DFT results

formula  symmetry  method  result
Sr4Tl3Pb intermetallic  I4/mmm, tetragonal  r2SCAN  density of states at the Fermi energy 0.46 per eV per atom
barium magnesium hafnium sulfide Ba2MgHfS5  Cmc2_1, orthorhombic  r²SCAN+rVV10  stiffness coefficient c11 107 GPa; stiffness coefficient c12 27.6 GPa; stiffness coefficient c13 35.7 GPa; stiffness coefficient c22 64.4 GPa; stiffness coefficient c23 36.8 GPa; stiffness coefficient c33 68.0 GPa
BiSrSbO6  P-31c, trigonal  r²SCAN shifted to the HSE06 gap  threshold energy for direct absorption of 1 per micrometer 3.66 eV; calculated absorption onset relative to the band gap 0.34 eV; threshold energy for direct absorption of 10 per micrometer 4.18 eV; direct absorption coefficient at 589 nm 0.00 per μm; ideal solar cell efficiency η (thickness L = 0.5 μm, direct absorption) 0.7 %
NdAu2Al2 intermetallic  P4/nmm, tetragonal  r2SCAN  reflectivity at 450 nm 42 %; reflectivity at 550 nm 46 %; reflectivity at 633 nm 55 %; reflectivity at 650 nm 57 %